Computed values

crystal  symmetry  theory  remark  result
tetragonal Ru₄Al₃Ge  P4/mmm, no. 123  PBEsol+SOC  -  density of states N(E) averaged over approximately EF ± 0.2 eV 0.697 states/eV per atom
orthorhombic Ag₂CdSnS₂Se₂  Fmm2, no. 42  PET-OMAD-S (machine-learned potential)  -  ΔEf -0.32 eV/atom
orthorhombic ordered Sc₀.₅Al₀.₅N  Amm2, no. 38  r2SCAN meta-GGA  without LO-TO splitting  highest optical phonon frequency at Γ 754 cm-1
MgLaPt2Al2  P-3m1  DFT (PBEsol)  -  minimum optical phonon frequency ω_min at the Γ point (imaginary modes negative) 70.20 cm-1; phonon-limited in-plane resistivity ρab at 300 K 26.93 uOhm cm; phonon-limited resistivity along the c axis at 300 K 56.80 uOhm cm; electron-phonon coupling constant λ 0.675; 300 K electron mean free path 4.648 nm